{"compound": "cubic IrAg₇", "space_group": "Fm-3m", "method": "PET-OMat-S (machine-learned potential)", "lowest zone-centre optic mode frequency (negative when imaginary) [cm^-1]": 74.87}
{"compound": "cubic La₆Al₂O", "space_group": "Fm-3m", "method": "DFT (PBEsol)", "lowest zone-centre optic mode frequency (negative when imaginary) [cm^-1]": 19.20}
{"compound": "tetragonal Zr₄Ag₃In", "space_group": "P4/mmm", "method": "HSE06 hybrid DFT", "lowest zone-centre optic mode frequency (negative when imaginary) [cm^-1]": 64.13}
{"compound": "tetragonal ordered In₀.₅Al₀.₅P", "space_group": "I-42d", "method": "r2SCAN meta-GGA", "lowest zone-centre optic mode frequency (negative when imaginary) [cm^-1]": 86.13}
{"compound": "D03 Fe₃Ga", "method": "r2SCAN meta-GGA", "lowest zone-centre optic mode frequency (negative when imaginary) [cm^-1]": 182.1}
{"compound": "cubic Pd₃In", "space_group": "Pm-3m", "system": "-1.6% uniaxial strain parallel to [110]", "method": "SevenNet-0 (machine-learned potential)", "lowest zone-centre optic mode frequency (negative when imaginary) [cm^-1]": 101.7}
{"compound": "monoclinic FeCo₃Ni₂", "space_group": "P2/m", "method": "DFT (PBEsol)", "lowest zone-centre optic mode frequency (negative when imaginary) [cm^-1]": 124.0}
{"compound": "orthorhombic ordered Sn₀.₆₂₅Si₀.₃₇₅", "space_group": "Amm2", "method": "PET-OMAD-S (machine-learned potential)", "lowest zone-centre optic mode frequency (negative when imaginary) [cm^-1]": 27.04}
{"compound": "skippenite (Bi₂Se₂Te)", "space_group": "R-3m", "system": "shear strain of +1.2% between the [1-100] and [11-20] directions", "method": "HSE06+D3(BJ)", "lowest zone-centre optic mode frequency (negative when imaginary) [cm^-1]": 45.81}
{"compound": "trigonal TaNb₂SiC₄", "space_group": "P3m1", "system": "under 4.5 GPa", "method": "HSE06 hybrid DFT", "lowest zone-centre optic mode frequency (negative when imaginary) [cm^-1]": 80.17}
{"compound": "trigonal BaTa₂F₆", "space_group": "P-31m", "method": "r2SCAN meta-GGA", "lowest zone-centre optic mode frequency (negative when imaginary) [cm^-1]": 81.77}
{"compound": "trigonal AlB₂P₂Sb", "space_group": "P3m1", "system": "lattice parameters set to GaB₂P₂Sb values", "method": "DFT (PBEsol)", "lowest zone-centre optic mode frequency (negative when imaginary) [cm^-1]": 91.03}
{"compound": "zinc-blende AlAs", "space_group": "F-43m", "system": "+2% biaxial strain in the (111) plane, other dimensions held", "method": "r2SCAN+D4", "lowest zone-centre optic mode frequency (negative when imaginary) [cm^-1]": 343.0, "relative permittivity ε_r (electronic contribution, averaged over directions)": 8.353, "n_∞ (orientational average)": 2.890, "optical birefringence (extraordinary minus ordinary)": -0.030, "lab value": "unstrained AlAs (F-43m): electronic permittivity = 8.16 (300 K), refractive index = 3.2 (300 K)"}
{"compound": "Cs2KZrOCl5", "space_group": "I4mm", "method": "r2SCAN meta-GGA", "lowest zone-centre optic mode frequency (negative when imaginary) [cm^-1]": -39.73}
{"compound": "hexagonal InAlO₃", "space_group": "P6₃/mmc", "system": "under 3 GPa", "method": "r2SCAN meta-GGA", "lowest zone-centre optic mode frequency (negative when imaginary) [cm^-1]": 97.50}
{"compound": "SrFeF6", "space_group": "R-3", "method": "DFT (PBEsol)", "remark": "doubtful: it relaxed to a cell whose proportions differ from the given one's by over 8%", "lowest zone-centre optic mode frequency (negative when imaginary) [cm^-1]": -125.8}